Relaxed structures from a DFT study of the aqueous equilibrium [Au(C2H8N2)(H2O)2]³⁺ ⇌ [Au(C2H8N2)(OH)(H2O)]²⁺ + H⁺; ligand, in any protonation state: ethylenediamine

They can include metastable forms and fragments. Learned potentials proposed many of the starting structures.

A dissolved species (1 Au, 2 C, 11 H, 2 N and 2 O atoms, charge +2, singlet), relaxed in B3LYP-D4 in a continuum of water:
18
pbc="F F F"
Au 0.496 -0.624 -0.737
N 1.124 0.724 0.634
C -0.011 1.098 1.54
C -1.252 1.23 0.686
N -1.387 -0.032 -0.106
H 1.464 1.541 0.105
H 1.924 0.351 1.162
H 0.242 2.036 2.052
H -0.117 0.293 2.279
H -1.156 2.06 -0.026
H -2.151 1.38 1.299
H -1.775 -0.789 0.472
H -2.025 0.093 -0.902
O -0.189 -1.93 -2.185
O 2.309 -1.113 -1.343
H 2.863 -1.288 -0.563
H -0.903 -2.525 -1.881
H 0.544 -2.505 -2.486

A dissolved species (1 Au, 2 C, 13 H, 2 N and 3 O atoms, charge +2, singlet), relaxed in B3LYP-D4 in a continuum of water:
21
pbc="F F F"
Au 0.885 -0.482 -1.254
N 1.157 0.132 0.712
C 0.045 -0.066 1.687
C -1.337 0.299 1.174
N -1.434 1.697 0.661
H 1.416 1.126 0.663
H 1.992 -0.347 1.072
H 0.294 0.521 2.585
H 0.026 -1.128 1.964
H -2.049 0.19 2.002
H -1.655 -0.362 0.356
H -0.897 1.791 -0.234
H -1.083 2.388 1.339
O 0.188 1.318 -1.59
O 1.695 -2.35 -0.858
O 0.71 -1.005 -3.152
H -2.413 1.941 0.46
H -0.179 1.311 -2.492
H 1.23 -2.831 -0.146
H 1.634 -2.914 -1.654
H -0.225 -1.23 -3.296

A dissolved species (1 Au, 2 C, 11 H, 2 N and 2 O atoms, charge +2, singlet), relaxed in B3LYP-D4 in a continuum of water:
18
pbc="F F F"
Au 0.072 0.302 1.042
N -0.718 1.141 -0.619
C -0.303 0.359 -1.828
C -0.395 -1.109 -1.474
N 0.383 -1.317 -0.215
H -0.436 2.128 -0.69
H -1.741 1.126 -0.499
H -0.962 0.628 -2.665
H 0.729 0.649 -2.068
H -1.435 -1.402 -1.275
H 0.013 -1.744 -2.272
H 0.124 -2.2 0.243
H 1.392 -1.368 -0.411
O 0.822 -0.629 2.728
O -0.297 1.855 2.203
H 0.985 0.03 3.433
H 0.098 2.642 1.789
H 1.669 -1.092 2.578

A dissolved species (1 Au, 2 C, 13 H, 2 N and 3 O atoms, charge +2, singlet), relaxed in B3LYP-D4 in a continuum of water:
21
pbc="F F F"
Au 0.141 -0.865 1.354
N -0.148 1.109 0.772
C -0.795 1.385 -0.544
C -0.293 0.541 -1.703
N 1.184 0.623 -1.906
H -0.7 1.569 1.506
H 0.779 1.552 0.814
H -1.87 1.191 -0.436
H -0.656 2.457 -0.754
H -0.536 -0.522 -1.568
H -0.782 0.894 -2.62
H 1.519 1.595 -1.964
H 1.455 0.156 -2.781
O 0.479 -2.711 1.977
O -1.663 -0.915 2.378
O 1.867 -0.75 0.436
H 2.24 -1.649 0.422
H -1.826 -1.821 2.708
H 0.356 -3.292 1.206
H -2.434 -0.681 1.825
H 1.681 0.134 -1.123

A dissolved species with 12 outer waters (1 Au, 2 C, 35 H, 2 N and 14 O atoms, charge +2, singlet), relaxed in B3LYP-D4 in a continuum of water:
54
pbc="F F F"
Au 0.221 -0.585 0.116
N 0.708 1.062 1.194
C -0.53 1.777 1.618
C -1.5 1.739 0.458
N -1.621 0.322 0.02
H 1.311 1.662 0.588
H 1.283 0.784 2.018
H -0.267 2.804 1.907
H -0.94 1.252 2.491
H -1.119 2.326 -0.389
H -2.491 2.122 0.741
H -2.262 -0.219 0.636
H -2.017 0.256 -0.941
O -0.334 -2.276 -0.897
O 2.029 -1.427 0.247
H 2.706 -0.745 0.49
H -1.35 -2.381 -1.008
H 0.069 -2.305 -1.827
O 2.402 0.174 3.317
H 2.268 -0.806 3.303
H 2.374 0.445 4.246
O 3.151 -2.192 -2.095
H 3.731 -1.463 -2.361
H 2.754 -1.907 -1.227
O -0.535 -0.07 -4.187
H 0.004 -0.844 -3.898
H 0.023 0.704 -4.022
O -3.514 -1.429 1.279
H -4.428 -1.072 1.405
H -3.321 -1.953 2.071
O 3.971 0.411 0.981
H 3.628 1.214 0.531
H 3.624 0.469 1.894
O 2.641 2.539 -0.261
H 2.822 3.455 0.066
H 2.639 2.595 -1.229
O -6.04 -0.411 1.568
H -6.053 0.559 1.566
H -6.616 -0.663 0.829
O 2.078 -2.492 2.772
H 1.208 -2.863 2.988
H 2.018 -2.234 1.817
O -2.725 -0.107 -2.59
H -3.432 0.425 -2.984
H -1.958 -0.062 -3.22
O 0.773 -2.308 -3.258
H 1.729 -2.284 -2.966
H 0.657 -3.129 -3.762
O -2.877 -2.486 -1.198
H -3.216 -2.2 -0.317
H -3.002 -1.7 -1.78
O 3.156 5.044 0.714
H 3.798 5.011 1.441
H 2.37 5.46 1.103
